## Mg2N6Si3Zn (Cm), (010) slab, 9.2 Å thick
HSE06@PBE results
conduction band minimum below the vacuum level: 3.05 eV